r²SCAN run on Cu2 Pt3 (R3̄m) (remark: doubtful: the average over energy may be far from the value at the Fermi level itself, and can even change the other way) finished: DOS near EF (about ±0.2 eV) = 0.768 states/eV per atom
GGA-PBEsol run on K1 Li2 P1 (R3̄m) (remark: doubtful) finished: low-frequency dielectric constant = 13.2